Computed values

Task: estimate the DFT (r2SCAN) result for an In atom (bonded to 6 O at 2.15 to 2.34 Å) in a-InGaZnO$_4$ (cooling rate 3 K/ps) (undefected host, quenched structure no. 4) (remark: such values missed their lab check, which had only other elements; a learned potential made the glass; the sign means little, as η is near 1).
Answer: ¹¹⁵In quadrupolar coupling constant C_Q 110 MHz and quadrupole asymmetry parameter η 0.93

Task: estimate the DFT (PBEsol) result for Zr on Ga's site next to a vacancy of Ga in zinc-blende GaAs (F-43m) (in the lowest form on its migration path) (remark: a rival form or path lies close; the same calculation in r2SCAN missed its lab check).
Answer: algebraically smallest eigenvalue of P$_{ij}$, the elastic dipole tensor, in the -2 charge state with E$_F$ at the valence-band edge (positive if the crystal expands) -9.3 eV, elastic dipole tensor, middle principal component, q = -2, E$_F$ at VBM, positive if the defect expands the lattice -5.7 eV and P$_{max}$(q = -2, E$_F$ = E$_{VBM}$), largest eigenvalue of the elastic dipole tensor (positive = expansion) -5.2 eV

Q: What does r2SCAN ΔSCF give for a Zn atom (neighbours O at 1.90, 1.91 and 1.95 Å; H at 1.85 Å; nearest metal In at 3.04 Å; 1.85 Å from the defect) at an O vacancy holding two H (charge +2; as one H on metal and a hydroxyl; the missing O was bonded to 2 In and 2 Zn; nearest metals Zn at 1.9 Å, In at 2.0 Å, In at 2.3 Å, Zn at 3.0 Å and Zn at 3.5 Å) in amorphous In-Zn oxide (In:Zn = 1:2) (remark: not checked against measurements; a learned potential made the glass; without the cell's charged background, about 0.2 eV higher per unit of positive charge)?
A: The ΔE$_B$(Zn 2p) with respect to the pristine-film Zn average is 0.40 eV.

Task: estimate the optB88-vdW//rev-vdW-DF2 result for CH$_2$C(O)CHCHCHC on Rh(211) (remark: the same calculation in rev-vdW-DF2 missed its lab check).
Answer: energy of formation from CH$_4$(g), H$_2$O(g) and H$_2$(g) 5.17 eV

Task: estimate the transition-state theory on rev-vdW-DF2//r2SCAN+rVV10 result for the reaction O-H* + Hf(NMe2)4 → O-Hf(NMe2)3* + HNMe2 (Hf(NMe2)4 = tetrakis(dimethylamido)hafnium) at a full inhibitor layer of bis(dimethylamino)dimethylsilane (bound by SiMe2(NMe2)2 + H* → SiC4H12N* + C2H7N; 1.7 per nm²), less one molecule per cell, on amorphous HfO2 with 6.7 OH per nm² (1.19 nm² cell, gas at 10 Pa) (remark: not checked against measurements; one patch of a glass that a learned potential made; other bonds change too; with estimated vibrations).
Answer: log10 of the surface reaction rate constant relative to the adsorbed state, k in s⁻¹, T = 250 °C 10.4, common logarithm of the rate coefficient for the reverse process (per second) at 250 °C 12.8 and log10 of the fraction of impinging molecules that react at 250 °C 0.0

Q: What does hybrid DFT (HSE06) give for polar orthorhombic (Pca21) ZrO2 with Lu on 6.25% of the cation sites and compensating vacancies on 1.56% of the O sites (stress-free, one quasi-random Zr30Lu2O63 cell) (remark: not checked against measurements)?
A: The bulk modulus (Voigt–Reuss–Hill average) is 205 GPa and the G$_H$ is 100 GPa.

Q: What does r2SCAN+rVV10 give for the etch step (*O)3SiF + Cl2(g) → (*O)2SiClF + *OCl (Cl2 breaking the Si-O back bond) on SiO$_2$ (amorphous, OH surface density 4.1/nm²) (at the Si atom initially bonded to one F (1.58 Å) and three O (1.60, 1.61, 1.63 Å), 1.63 Å bond cleaved, 1.45 nm² surface cell) (remark: one patch of a glass that a learned potential made; one site of one small amorphous model; the reference surface relaxed to a lower form; the surface is metastable, as it has a lower form)?
A: The zero-point contribution to the activation barrier measured from the adsorbed reactant is -0.03 eV, the vibrational zero-point correction to the saddle-point energy relative to the infinitely separated reactants is -0.01 eV, the ZPE correction to the reactant adsorption energy is 0.02 eV and the zero-point vibrational energy (ZPVE) contribution to the reaction energy from isolated reactants to product is 0.00 eV.

Task: estimate the rev-vdW-DF2 result for CN adlayer on the Al/Ni-terminated NiAl(110) surface (simulation cell of 0.94 nm² in the surface plane) (remark: not checked against measurements; at best metastable in rev-vdW-DF2; lies above a mixture of thinner and denser layers in rev-vdW-DF2; may be far too high, as forms that rebuild the surface were set aside).
Answer: average formation energy ΔE$_{form}$ per adsorbed species at 11.7 adsorbates/nm², with gaseous CH$_4$, NH$_3$ and H$_2$ as references 3.15 eV

Task: estimate the LAK on r2SCAN geometries result for an O atom (bonded to 1 In and 3 Zn; 2.61 Å from the defect) at an O vacancy holding two H (charge 0; as two H on metals; the missing O was bonded to 3 In and 1 Zn; nearest metals In at 2.0 Å, In at 2.5 Å, Zn at 2.5 Å, In at 2.7 Å and In at 2.8 Å) in In-Ga-Zn oxide (amorphous, 5:1:3 metal atomic ratio) (remark: such values missed their lab check; a learned potential made the glass; includes a lasting rearrangement of the glass).
Answer: ¹⁷O C_Q -2.57 MHz

Task: estimate the scalar-relativistic ωB97M-V result for a single gas-phase pair of neutral Cu and Rh atoms (lowest-lying state found, central collision (b = 0), energy in the centre-of-mass frame) (remark: not checked against measurements).
Answer: minimum approach distance at an energy of 1000 eV 0.608 Å and minimum approach distance at an energy of 3000 eV 0.4368 Å

Q: What does ωB97M-V/SMD//B3LYP-D4 give for Si(CH$_3$)$_2$(NH$_2$)(NHSiH$_3$) + HF → SiF(CH$_3$)$_2$(NH$_2$) + SiH$_3$(NH$_2$) (in water) (1 molar in pure water, molecules treated as undissociated, explicit solvent omitted) (remark: checked against only a few measurements; the continuum hydrates HF too weakly)?
A: The ΔG at 25 °C is -88.2 kJ/mol and the ΔE$_{elec}$ of reaction is -84.2 kJ/mol.

Task: estimate the RPBE//rev-vdW-DF2 result for the reaction dmap* + O* → CH3N(CH2)CH2CH(CH3)O* + OH* on Ni(111) (dmap: 1-dimethylamino-2-propoxide).
Answer: transition-state energy relative to the separately adsorbed reactants 1.68 eV

Task: estimate the r2SCAN-D4//ωB97X-D3(BJ) result for dissociative electron attachment to gas-phase Zn(allyl) yielding allyl⁻ and Zn (remark: not checked against measurements).
Answer: thermochemical reaction threshold ΔE(0 K) -0.23 eV

Q: What does r2SCAN+rVV10 give for Al adatom on free-standing single-layer 1H-MoS$_2$ with a 21.8° tilt boundary of 5- and 7-fold rings containing S-S bonds (as adsorbed) (remark: this method missed its lab check)?
A: The distance from the sheet's mid-plane is 3.32 Å.

Q: What does r2SCAN with HSE06 band edges give for Ni$_{Li}$ in ferroelectric LN (remark: such peaks were too low in GaN; this method missed its lab check on levels)?
A: The emission peak energy for radiative electron capture in charge state +3 is 2.22 eV.

Task: estimate the HSE06 on r2SCAN geometries result for an O atom (bonded to 2 Ga and 1 Zn at 1.84 to 2.01 Å) in gallium zinc oxide (amorphous, 5 Ga per 1 Zn) (undefected host, quenched structure no. 2) (remark: such values missed their lab check; a learned potential made the glass).
Answer: ¹⁷O C_Q 5.84 MHz

Task: estimate the rev-vdW-DF2 result for an adlayer of CH3C on Al-terminated θ-CuAl2(001) (1.46 nm² cell) (remark: the surface itself rearranges; lies above a mixture of thinner and denser layers in rev-vdW-DF2).
Answer: WF at 4.1 per nm² 4.07 eV, mean Bader partial charge summed over each adsorbate, at 4.1 adsorbates per square nanometer -2.03 e, WF at 6.2 per nm² 4.13 eV and mean Bader partial charge summed over each adsorbate, at 6.2 adsorbates per square nanometer -1.99 e

Task: estimate the HSE06 on r2SCAN geometries result for a Ga atom (neighbours O at 1.83, 1.88, 1.89 and 2.00 Å; nearest metal Ga at 2.93 Å; 2.23 Å from the defect) at an O vacancy (charge +1; the missing O was bonded to 1 In and 2 Ga; nearest metals Ga at 1.7 Å, Ga at 2.2 Å, In at 2.5 Å, Ga at 3.1 Å and Ga at 3.4 Å) in amorphous In-Ga-Zn oxide (In:Ga:Zn = 1:4:1) (remark: a learned potential made the glass; this form is never the stable one in HSE06).
Answer: l = 0 component of the spin population in the atom's PAW augmentation sphere 0.005 electrons, p-orbital spin population in the atom's PAW sphere 0.011 electrons and d-projected spin population within the atomic PAW sphere 0.004 electrons

Task: estimate the PBE0-D3(BJ)//ωB97X-D3(BJ) result for the gas-phase dissociative ionization e⁻ + HfCl2(NEtMe) → HfCl(NEtMe) + Cl⁺ + 2 e⁻ (remark: not checked against measurements; the spin-orbit correction may lower a closed shell slightly too much).
Answer: thermochemical reaction threshold ΔE(0 K) 18.22 eV

Task: estimate the LAK with a full core hole on r2SCAN geometries result for an O atom (neighbours Ga at 1.96 Å (which has 5 O), In at 2.03 Å (5 O), In at 2.18 Å (5 O), In at 2.35 Å (6 O)) in In-Ga-Zn oxide (amorphous, 2:1:1 metal atomic ratio) (no defects, quench #1, broadening = 1 eV, energy calibrated to expt. ZnO peak) (remark: such values missed their lab check; a learned potential made the glass).
Answer: O K-edge absorption threshold (taken at a cross-section of 0.25 Mb) 531.72 eV, normalized first moment of the O K-edge XAS spectrum over 528–548 eV 538.54 eV, position of the 1st of 5 absorption peaks at the O K edge 532.9 eV, O K-edge photoabsorption peak location (no. 2 of 5) 534.8 eV, hν at O K-edge XAS peak 3 of 5 537.1 eV and oxygen K-edge absorption peak energy (4th of 5 peaks) 538.8 eV

Task: estimate the PBE0-D3(BJ)//ωB97X-D3(BJ) result for the reactant complex of the gas-phase abstraction Ru(EtCp)2 + CH3 → Ru(cyclo[C(CH2CH2)CHCHCHCH])(EtCp) + CH4 (spin doublet) (remark: not checked against measurements).
Answer: relative enthalpy at 298 K (vs. separated reactants) -4.7 kJ/mol

Task: estimate the HSE06 on r2SCAN geometries result for a Ga atom (bonded to 5 O; 3.96 Å from the defect) at an O vacancy (charge +2; the missing O was bonded to 3 Ga; nearest metals Ga at 2.0 Å, Ga at 2.2 Å, Ga at 2.4 Å, Zn at 3.1 Å and Ga at 3.1 Å) in gallium zinc oxide (amorphous, 2 Ga per 1 Zn) (remark: such values missed their lab check; a learned potential made the glass; the sign means little, as η is near 1).
Answer: ⁷¹Ga NMR quadrupolar coupling parameter C_Q -18.5 MHz

Task: estimate the DFT (r2SCAN) result for interstitial hydrogen near the interface between Si$_4$O$_5$N$_2$ and Si(001) (depth of 4.3 Å in amorphous Si$_4$O$_5$N$_2$ from interface 1, 1 N neighbor(s) in charge state +1, 1 Si neighbor(s) in charge state -1) (remark: one site in one model; the same calculation in HSE06 missed its lab check).
Answer: E(+1/-1) − E$_V$, with E$_V$ of Si 0.33 eV

Task: estimate the DFT (r2SCAN) result for H_i at a (110) anti-phase boundary (APB) in gallium antimonide (F$\bar{4}$3m) (charge state +1) (remark: not checked against measurements).
Answer: E$_{seg}$ at the most favorable fault site, negative for attraction to the fault -0.666 eV